Calculated properties

crystal	space group	case	functional	remark	result
dissociation of adsorbed N2H4 into adsorbed NH2NH and H on O-precovered Ru(0001) (5.9 O atoms per nm²)	-	1.02 nm² surface supercell	harmonic transition-state theory on RPBE//rev-vdW-DF2	-	decadic logarithm of the forward rate coefficient in s⁻¹ at 200 °C 3.5; decadic logarithm of the forward rate coefficient in s⁻¹ at 300 °C 5.2; decadic logarithm of the forward rate coefficient in s⁻¹ at 400 °C 6.4; log10 of the site-normalized backward rate constant in s⁻¹ at unit coverages, 300 °C 3.9
single Mo atom adsorbed on the Ti(0001) surface at a biaxial tensile strain of 3%	-	-	transition-state theory on PBEsol	not checked against measurements; functionals disagree on its spin; the prefactor is assumed, and may be tenfold off	atomic exchange rate per path, adatom with surface atom, at 25 °C 1.8e+08 s⁻¹; atomic exchange rate per path, adatom with surface atom, at 100 °C 1.2e+09 s⁻¹; atomic exchange rate per path, adatom with surface atom, at 250 °C 9.5e+09 s⁻¹; atomic exchange rate per path, adatom with surface atom, at 400 °C 3e+10 s⁻¹
hydroxylated bixbyite Y2O3(111) surface with 3.1 bridging OH groups per nm²	-	C atom (in C5H7O2; bonded to H and 2 C) of reacted acetylacetone (enol) (split into C5H7O2 (on Y) and H (on O)), at a coverage of 0.52/nm²	r2SCAN on r2SCAN+rVV10 geometries	other products may be lower	ground-state QTAIM charge of C 0.02 e; Bader atomic charge q(C) in the core-hole final state, hole charge counted -1.29 e; adsorbate Bader electron gain in the core-hole state (overstates charge transfer) 0.14
one B atom on free-standing monolayer 1H-WSe2 with two Se vacancies, one in each face and as close as they can be	-	at the transition state for passing through	r2SCAN+rVV10	bonds of the sheet break open	harmonic wavenumber ν̃ of the highest-frequency guest mode (rigid membrane) 835 1/cm; 2nd highest harmonic wavenumber of the guest with the sheet frozen 701 1/cm; ν̃ of the 3rd highest guest mode (rigid sheet, harmonic, imaginary as negative) -302 1/cm
wurtzite GaN	P63mc	B on Ga's site next to B on Ga's site, charge +1, C1 symmetry, local vibrational mode: the 6th highest of 13 found about its light atoms	r2SCAN meta-GGA	further local modes may be missing; may lie within the host's longitudinal optical band	modal KE fraction on the defect B with the smaller d_min(B–N) 0.48; fraction of the mode's kinetic energy on one N atom 1.53 Å from the defect B atom 0.12; mode kinetic energy fraction on N at 1.52 Å from the defect B atom (higher value of 2 such neighbors) 0.10; fractional contribution to the mode's kinetic energy from the smaller contributor of 2 nitrogen atoms 1.52 Å from the defect's boron 0.09; modal KE fraction on the defect B with the larger d_min(B–N) 0.03; fraction of the mode's kinetic energy on one N atom 1.66 Å from the defect B atom 0.02
β-gallium sesquioxide	-	complex formed by a Cl-on-O substitution and a N-on-O substitution, charge +1, spin 1/2, on the O site with 3 Ga at a mean 1.91 Å and the O site with 3 Ga at a mean 1.87 Å, about C1 symmetry, nucleus: Cl with 3 Ga at 2.28 to 2.41 Å, part of the defect, 3.15 Å from the atom with the most spin	r2SCAN on HSE06 geometries	-	C_Q(³⁵Cl) -14.4 MHz; net spin within the atom's Voronoi cell 0.005 electrons
reactant complex of the gas-phase ligand exchange TaH3Cp2 + AlH3 → TaH4Cp + AlH2Cp	-	2S+1 = 1	ωB97X-D3(BJ)	-	r_Ta–C (bond cleaved in the reaction) 2.38 Å; Mayer bond order of the Ta–C bond broken in the reaction 2.13; r_Al–H (bond cleaved in the reaction) 1.61 Å; Mayer bond order of the Al–H bond broken in the reaction 0.91; distance between the Ta and H atoms that become bonded in the reaction 3.43 Å; Mayer bond order (MBO) of the Ta–H bond created during the reaction 0.04
5-atom Mn cluster on the Rh(111) surface	-	most stable 3D or vertical isomer	DFT (PBEsol)	-	shortest Mn-Mn bond length in the cluster 2.31 Å; closest contact with a surface Rh atom 2.42 Å; Q_Bader of the cluster 1.71 e; net Hirshfeld spin moment of the cluster 5.2 μB; cluster–support adhesion energy, E_adh (gas-phase cluster fixed in the adsorbed geometry as reference, positive for binding) 12.25 eV
Aurivillius-phase strontium bismuth tantalum oxide	Cmc21	Na-on-Bi substitution	r2SCAN meta-GGA	this charge state isn't settled	local magnetic moment on the Na atom in charge state +3, within its PAW sphere 0.00 μB; local magnetic moment on the Na atom in charge state +1, within its PAW sphere 0.00 μB
α-cristobalite SiO2(101) with 4.9 single Si-OH groups per nm²	-	reaction O-Mn(C5H5)* + H2 → O-MnH* + CpH (co-reactant's ligand exchange; following O-H* + MnCp2 → O-Mn(C5H5)* + CpH; the grafted Mn is bonded to one O and one OH of the surface), surface cell area 1.63 nm²	r2SCAN+rVV10	the reference surface isn't in its lowest form; the reference surface relaxed to a lower form	QTAIM (Bader) charge of the reacting Mn atom at the transition state 1.37 e
Al(N(CH3)3) adsorbed on Al-terminated D023-ZrAl3(110)	-	-	optB88-vdW//rev-vdW-DF2	the same calculation in rev-vdW-DF2 missed its lab check	ΔE_f [Al(s), CH4(g), NH3(g), H2(g) reference] 1.76 eV
grain boundary diffusion of Co along the Σ5 (210)[001] symmetric tilt grain boundary in fcc Cu	-	-	DFT (PBEsol)	the same calculation in r2SCAN missed its lab check	activation enthalpy of diffusion in the [001] direction, including any defect formation enthalpy 0.97 eV; activation enthalpy of diffusion in the [1-20] direction, including any defect formation enthalpy 0.99 eV; activation energy in the easiest direction minus the bulk value -1.39 eV; segregation-corrected activation energy difference, Q_gb + E_seg − Q_bulk (easiest direction) -1.38 eV
indium aluminum phosphide (InAl3P4)	P-43m	Sr-on-Al substitution, alloy with ordered site occupancies, growth conditions best suited to forming the defect, μ_Sr − μ_Sr(elemental) = -2.39 eV, μ_Al − μ_Al(elemental) = -1.25 eV	r2SCAN with HSE06 band edges	not converged with the cell's size; the defect may not keep this charge in a larger cell; not checked against measurements	defect formation energy of the +1 charge state for E_F at the valence band edge 3.06 eV
amorphous ternary oxide containing gallium and zinc in a mole ratio of 1 to 5	-	Zn atom (bonded to 4 O at 1.94 to 2.13 Å) (the lower in coupling of 2 such), sample 3, generated by quenching, no defect introduced	r2SCAN meta-GGA	such values missed their lab check; a learned potential made the glass	zinc-67 quadrupolar coupling C_Q 28.3 MHz; electric field gradient asymmetry parameter 0.45
zircon-type hafnium(IV) silicate	-	Cu-on-Hf substitution, charge 0, spin 3/2, about Cs symmetry, nucleus: Cu with 6 O at 1.98 to 2.18 Å, part of the defect and with the most spin	PBEsol on HSE06 geometries	a lower, rearranged state exists; the ground state is unsure	net spin within the atom's Voronoi cell 0.939 electrons
Ge(111), H-capped at every top Ge atom, with F in place of 0.8 H per nm²	-	surface unit cell of 1.25 nm²	HSE06//r2SCAN+rVV10	r2SCAN+rVV10 missed its lab check on level shifts	valence band edge of the top half of the slab, referenced to the vacuum level -5.01 eV; LUMO level of the upper half of the slab relative to vacuum -3.84 eV
reaction Ir(C2H4)2(acac)* → Ir(CH3C(O)CC(CH3)O)(C2H4)2* + H* on Ir(211) precovered with 7.7 NH per nm²	-	1.82 nm² cell, acac: acetylacetonate	rev-vdW-DF2	this method missed its lab check on clean surfaces' barriers; the barrier may be far too high, as the path may not begin at the reactant's lowest pose	forward activation barrier from the adsorbed reactant 1.81 eV; transition-state energy relative to the gas-phase reactant 0.35 eV
thermally driven Mo ALD on Mo(111) with a dose of Mo(N(CH3)2)4 followed by a dose of SiH4	-	doses: 10 Pa for 2 s then 100 Pa for 10 s, with 5 s purges	a mean-field microkinetic model on optB88-vdW//rev-vdW-DF2 (worse than guessing on published processes)	this model missed its lab check; the model has no sink for the precursor's carbon, so any that stays limits growth; saturation is unsure, as dense layers rebuild the surface; no growth of Mo, with solid SiC favoured; that may be false, as this functional puts deposition too far uphill	net Mo loading per cycle at T = 100 °C 0.00 atoms/nm²; net Mo loading per cycle at T = 200 °C 0.00 atoms/nm²; net Mo loading per cycle at T = 300 °C 0.00 atoms/nm²; net Mo loading per cycle at T = 400 °C 0.00 atoms/nm²
(001)-oriented polar orthorhombic Hf0.5Zr0.5O2 (space group Pca2_1) between short-circuited (110)-oriented molybdenum electrodes	-	8 cation planes thick, ordered alloy, bcc Mo strained to fit the film, abrupt single-domain model, polarization relative to cubic fluorite, Ru replacing the metal in the top electrode's first plane, P pointing away from the top interface	r2SCAN+rVV10	not checked against measurements	ΔSBH_n (top interface, relative to unmodified) 0.30 eV
amorphous In-Ga oxide (In:Ga = 1:2)	-	O atom (bonded to 2 In and 2 Ga at 1.91 to 2.17 Å), defect-free, quenched sample 4	r2SCAN meta-GGA	such values missed their lab check; a learned potential made the glass	C_Q(¹⁷O) -1.64 MHz; electric field gradient asymmetry parameter 0.46
ZrB2	P6/mmm	Be migration by the vacancy mechanism, on Zr's site, paired with a vacancy of Zr	r2SCAN meta-GGA	-	net atomic charge of Be from Bader analysis, lowest-energy state 1.60 e; magnetic moment of the beryllium atom in the minimum-energy configuration 0 μB; ΔV_rel (ground state) -6.0 Å^3; shortest Be-B distance in the lowest-energy state 1.96 Å
germanium dangling bond with two Ge neighbors and one O neighbor, near the interface between Ge(001) and GeO2	-	0.9 Å into the Ge from interface 1, total charge 0, reaction: among the atoms of Ge-Cl + H2O, a step that breaks Ge-Cl and O-H and forms Ge-O, Ge-Cl, Ge-O and O-H	HSE06 hybrid DFT	one path at one site in one model; may include a change elsewhere in the stack; not checked against measurements	reactant-state energy measured from the neutral passivated site and a gas-phase H2O molecule at infinite separation -0.05 eV; energy of the reaction end point, taking the isolated charge-neutral passivated site plus H2O(g) as zero -0.16 eV
amorphous indium gallium zinc oxide with an atomic ratio of In:Ga:Zn = 1:1:2	-	H atom (neighbours Zn at 1.66 Å (which has 3 O), Zn at 1.78 Å (3 O); nearest O at 2.54 and 2.60 Å) at an O vacancy holding one H (charge -1; as H on metal; the missing O was bonded to 2 Ga and 1 Zn; nearest metals Ga at 1.5 Å, Ga at 1.7 Å, Zn at 2.1 Å, Zn at 3.2 Å and Zn at 3.4 Å)	r2SCAN meta-GGA	such values missed their lab check, which had only other elements; a learned potential made the glass; metals trap two of the electrons, and in HSE06 such forms are almost never as stable as charge +1; the sign means little, as η is near 1	C_Q(²H) 0.037 MHz; electric field gradient asymmetry parameter 0.91
calcium-doped wurtzite ZnO (25% of cation sites)	-	0% biaxially strained (0001) film, disorder represented by a single Zn36Ca12O48 SQS, concerted polarization flip through the flat-layered hexagonal structure	r2SCAN meta-GGA	the same calculation in r2SCAN+rVV10 missed its lab check; real films switch at far lower fields	forward intrinsic coercive field (maximum-slope estimate from the switching path) 20.3 MV/cm; ideal coercive field from the steepest point of the switching energy profile, backward 19.8 MV/cm